Relaxed structures from a DFT study of Ca on Hf's site next to F on O's site in HfO2 (P21/c); on the O site with 3 Hf at a mean 2.08 Å

They can include metastable forms, forms that only their symmetry keeps from distorting, and reference structures, such as a clean host or a free molecule. Many lattices were held, and may come from another functional. Learned potentials proposed many of the starting structures, and made any amorphous part.

A supercell with the defect (1 Ca, 1 F, 47 Hf and 95 O atoms, net moment 1 μB), relaxed in HSE06:
144
Lattice="-4.2489 10.3633 -5.2169 4.2489 10.3633 5.2169 11.0918 -5.1816 -5.2374" pbc="T T T"
Ca 7.708 5.302 -8.908
O 6.071 6.576 -7.866
O 6.553 3.744 -7.685
O 6.681 9.046 -7.733
O 8.489 11.25 -7.06
O 8.476 0.87 -7.045
O 3.339 6.025 -7.03
O 8.527 6.093 -6.935
Hf 5.093 4.97 -6.763
Hf 5.096 10.136 -6.765
Hf 7.285 2.365 -6.313
Hf 7.287 7.538 -6.309
Hf 2.217 7.558 -6.334
O 9.018 -1.707 -6.037
O 3.898 3.465 -6.01
O 9.014 3.464 -6.048
O -1.216 8.636 -6.031
O 3.922 8.629 -6.039
O 9.01 8.666 -6.008
O 10.865 -3.851 -5.426
O 10.845 1.25 -5.355
O 0.645 6.419 -5.362
O 5.733 1.254 -5.339
O 5.728 6.426 -5.299
O 10.872 6.456 -5.304
O 0.61 11.631 -5.327
O 5.725 11.618 -5.349
O 10.848 11.579 -5.347
O 6.218 3.923 -5.094
O 1.12 9.099 -5.136
O 6.205 9.11 -5.115
O 8.044 1.72 -4.416
O 2.925 6.905 -4.423
O 8.026 6.922 -4.387
O 2.915 12.093 -4.424
O 8.035 12.068 -4.442
F -2.104 12.151 -4.415
Hf -0.411 7.87 -4.232
Hf 4.651 13.164 -4.155
Hf 9.748 13.164 -4.154
Hf 9.791 -2.413 -4.14
Hf 4.656 2.802 -4.146
Hf 9.753 2.809 -4.148
Hf 4.649 7.986 -4.142
Hf 9.748 7.995 -4.137
Hf -0.351 13.246 -4.12
Hf 6.886 0.202 -3.703
Hf 11.982 0.203 -3.706
Hf 1.786 5.385 -3.702
Hf 6.861 5.4 -3.693
Hf 11.995 5.401 -3.684
Hf 1.738 10.594 -3.708
Hf 6.864 10.578 -3.707
Hf 11.971 10.571 -3.714
Hf 6.874 15.757 -3.71
O 8.604 -0.882 -3.427
O 3.477 4.301 -3.399
O 8.59 4.323 -3.433
O -1.253 9.532 -3.393
O 3.445 9.488 -3.425
O 8.578 9.493 -3.411
O 3.483 14.687 -3.437
O 8.574 14.673 -3.43
O 5.312 1.325 -2.727
O 10.42 1.334 -2.747
O 0.216 6.512 -2.736
O 5.293 6.517 -2.713
O 10.415 6.514 -2.724
O 10.41 11.649 -2.748
O 5.294 11.689 -2.743
O 0.201 11.761 -2.701
O 5.302 16.882 -2.742
O 5.788 -1.339 -2.517
O 0.668 3.846 -2.512
O 5.778 3.841 -2.49
O 10.885 3.847 -2.513
O 5.766 9.025 -2.511
O 10.899 9.021 -2.516
O 0.624 9.071 -2.509
O 0.694 14.248 -2.498
O 5.78 14.196 -2.516
O 2.488 0.874 -1.776
O 7.615 0.851 -1.814
O 2.5 6.047 -1.809
O 7.598 6.039 -1.793
O 12.735 6.064 -1.827
O 2.483 11.226 -1.818
O 7.607 11.234 -1.819
O 2.507 16.414 -1.801
Hf 4.226 15.32 -1.56
Hf 4.214 -0.215 -1.535
Hf -0.919 4.962 -1.526
Hf 4.219 4.965 -1.523
Hf 9.329 4.971 -1.539
Hf 9.331 10.15 -1.545
Hf 4.206 10.153 -1.545
Hf -0.909 15.322 -1.513
Hf -0.923 10.215 -1.414
Hf 1.289 2.409 -1.154
Hf 6.453 2.362 -1.107
Hf 11.544 2.377 -1.103
Hf 1.321 7.531 -1.062
Hf 6.435 7.561 -1.093
Hf 11.557 7.558 -1.093
Hf 1.333 12.749 -1.074
Hf 6.447 12.739 -1.092
Hf 1.284 17.937 -1.092
O 8.16 3.444 -0.83
O 3.049 3.463 -0.777
O 13.205 3.496 -0.814
O 8.152 8.644 -0.814
O 3.013 8.653 -0.81
O 3.056 13.816 -0.827
O 4.872 6.443 -0.11
O 9.984 6.442 -0.127
O 4.876 11.619 -0.137
O 0.161 19.365 0.013
O 0.267 3.92 0.107
O 5.379 3.946 0.117
O 10.448 3.928 0.097
O 0.236 9.109 0.129
O 5.337 9.113 0.093
O 10.467 9.11 0.093
O 0.248 14.273 0.115
O 5.355 14.291 0.101
O 2.071 6.887 0.782
O 7.176 6.934 0.804
O 12.297 6.899 0.783
O 2.088 12.076 0.793
O 7.178 12.087 0.803
O 2.049 17.303 0.817
Hf 3.785 7.998 1.074
Hf 8.907 7.996 1.067
Hf 3.789 13.171 1.057
Hf 6.028 5.438 1.537
Hf 6.007 10.576 1.513
O 2.617 4.286 1.813
O 2.61 9.484 1.82
O 7.731 9.507 1.802
O 2.622 14.687 1.79
O 4.437 6.538 2.496
O 4.459 11.709 2.458
O 4.932 9.044 2.689
Hf 3.363 10.143 3.709
